Computed values

According to LDA, MnAgAu2S4 (space group I-42m) (remark: doubtful: it includes the strain energy of another functional's geometry) has a mixing energy relative to MnAg₃S₄ and MnAu₃S₄ in the I4̄2m structure of -4.527 meV atom⁻¹.